Simulation summary

Within PBEsol, tetragonal Cs2TiClBr5 (I4mm) is found to have a lowest zone-centre optic mode frequency (negative when imaginary) of 34.81 cm-1.
hexagonal Y3Au2Ag3 (P-62m) was studied in SevenNet-l3i5 (machine-learned potential), where its Voigt–Reuss–Hill shear modulus equals 25.41 GPa, its Young's modulus (Voigt–Reuss–Hill average) equals 68.43 GPa, its C11 equals 107.2 GPa, its C12 equals 62.82 GPa, its C13 equals 58.63 GPa and its C33 equals 96.15 GPa.
Within HSE06, cubic CrAs2 (Pa-3) is found to have a net magnetization of 1.07 μ_B/atom.
Within HSE06, tetragonal Ag5Cu3 (I4mm) (-3% [100] uniaxial strain) is found to have a calculated VBM–CBM gap of 0.00 eV.